DFT results

Q: What does DFT-PBEsol give for niobium diphosphide (NbP2) (C2/m, #12)?
A: The average Nb-site bond length (11 nearest neighbors) is 2.734 Å.